DFT results

When the (11-20) surface of Co4Ge3Sb6Te3 (R-3) (no spin) is calculated with DFT-r2SCAN (remark: may be polar), the surface energy is 0.94 J/m2.
When BeB2O4 (Cc) is calculated with DFT-HSE06, the computed least direct gap is 9.89 eV.
When Mg7Mn3V3O13 (R3, #146) (temperature: 300) is calculated with Boltzmann equation in PET-OMat, on a structure that the potential relaxed and DFT didn't (remark: without scattering by spins), the mean lattice thermal conductivity at 300 K by the Boltzmann equation in a learned potential is 7.42 W/(m K), the lattice thermal conductivity in its best direction at 300 K by the Boltzmann equation in a learned potential is 8.12 W/(m K), the lattice thermal conductivity in its worst direction at 300 K by the Boltzmann equation in a learned potential is 7.06 W/(m K), the ratio of the best direction's lattice thermal conductivity to the worst's at 300 K by the Boltzmann equation in a learned potential is 1.15, the mean lattice thermal conductivity with one isotope of each element at 300 K by the Boltzmann equation in a learned potential is 7.46 W/(m K) and the lattice thermal conductivity along a at 300 K by the Boltzmann equation in a learned potential is 7.06 W/(m K).
When the (201) face of Sc7Ti2TaN10 (P2/m, #10) is calculated with DFT-r2SCAN, the surface energy is 1.65 J/m2.
When LiLuPt3Be13 (Imm2, #44) is calculated with DFT-r2SCAN, the energy of formation is -0.47 eV/atom.
When SrCaTaN3 (Cc, #9) (carriers: electrons, per-atom: 0.05) is calculated with DFT-r2SCAN, the superconducting temperature with 0.05 electrons per atom in r2SCAN is 13.9 K, the superconducting temperature by anisotropic theory with 0.05 electrons per atom in r2SCAN is 14.6 K, the electron-phonon coupling λ with 0.05 electrons per atom in r2SCAN is 1.31 and the logarithmic mean energy of the phonons that couple with 0.05 electrons per atom in r2SCAN is 11.9 meV.
We ran r2SCAN+rVV10 on LiAlSnS4 (I-4) and found that its bulk modulus is 32 GPa.
When SrMn(CO3)2 (R-3, #148) is calculated with r2SCAN+U, the lowest optical vibration is 65 cm⁻¹.
When the (116) surface of SnGeSi2 (I-42d) is calculated with DFT-r2SCAN (remark: may be polar), the surface energy is 1.13 J/m2.
We ran DFT-PBEsol on HgWS2 (P-6m2) (compare: mixture) and found that its volume in PBEsol is 19.72 Å³ per atom and its formation energy in PBEsol is -0.660 eV per atom.
When Ra2GeO4 (Pnma, #62) is calculated with DFT-r2SCAN, the energy of formation is -2.62 eV/atom.
When the (102) face of InAlSb2 (I-42d, #122) is calculated with r2SCAN+rVV10, the surface energy is 0.65 J/m2.
When the (112) face of RhGa3 (Cmcm, #63) is calculated with DFT-r2SCAN, the work function is 4.29 eV.
When Hf3GeN (Cmcm, #63) is calculated with DFT-r2SCAN, the volume is 16.1 Å³/atom.
When CrSnAsO6 (P312, #149) (temperature: 300) is calculated with Boltzmann equation in PET-OMat, on a structure that the potential relaxed and DFT didn't, the mean lattice thermal conductivity at 300 K by the Boltzmann equation in a learned potential is 22.44 W/(m K), the lattice thermal conductivity in its best direction at 300 K by the Boltzmann equation in a learned potential is 22.65 W/(m K), the lattice thermal conductivity in its worst direction at 300 K by the Boltzmann equation in a learned potential is 22.02 W/(m K), the ratio of the best direction's lattice thermal conductivity to the worst's at 300 K by the Boltzmann equation in a learned potential is 1.03, the mean lattice thermal conductivity with one isotope of each element at 300 K by the Boltzmann equation in a learned potential is 22.88 W/(m K) and the mean width of the phonons, as a share of their frequency, at 300 K by the Boltzmann equation in a learned potential is 0.80 %.
We ran DFT-HSE06 on Be3MoN4 (Pmn21, #31) and found that its computed band gap is 3.60 eV.
When CaYIr3Ga (R3m, #160) is calculated with DFT-r2SCAN, the density is 12.07 g/cm³, the energy above competing phases is 23 meV/atom, the cohesive energy is 5.81 eV/atom and the states at Fermi level is 0.68 per eV per atom.
When BaCu2O4 (Cmmm, #65) is calculated with r2SCAN+rVV10, the energy of formation is -1.47 eV/atom.
When aluminium monosulfide (Pnnm, #58) is calculated with DFT-r2SCAN, the volume is 23.8 Å³/atom.
When Ge2Sb2TeSe2S2 (P-3m1, #164) is calculated with HSE06+D3, the energy of formation is -0.18 eV/atom.
We ran DFT-r2SCAN on LiBa3Nb2O5(BO3)2F (Amm2, #38) and found that its bulk modulus is 109 GPa.
We ran r2SCAN+rVV10 on Ag2Mg5Cd3I18 (P1, #1) and found that its energy of formation is -0.91 eV/atom.
When the (102) surface of Y3AlC3 (Pnma) is calculated with DFT-r2SCAN, the surface energy is 1.56 J/m2.
When Ge2NbN4 (P63/mmc, #194) is calculated with DFT-r2SCAN, the width of the hyperbolic range of photon energy is 0.02 eV, the chroma C* is 8, the lightness L* is 60, the redness a* is -1, the yellowness b* is 8 and the share of sunlight that a flat surface absorbs is 76 %.